DFT results

formula, system, theory, remark, atomic s spin population ρs in the PAW sphere [electrons], l = 1 projected spin population in the atom's PAW augmentation sphere [electrons], nd↑ − nd↓ in the atom's PAW sphere [electrons]
low-density amorphous structure of InGaZnO4 at 5.24 grams per cubic centimetre, "Zn atom (neighbours O at 1.91, 1.98 and 2.06 Å; nearest metal Ga at 2.83 Å; 2.35 Å from the defect) at an O vacancy holding one H (charge 0; as H on metal; the missing O was bonded to 2 In and 2 Zn; nearest metals In at 2.1 Å, Zn at 2.4 Å, In at 2.4 Å, Zn at 2.6 Å and Ga at 4.1 Å)", HSE06 on r2SCAN geometries, a learned potential made the glass; this form is never the stable one in HSE06, 0.017, 0.024, 0.013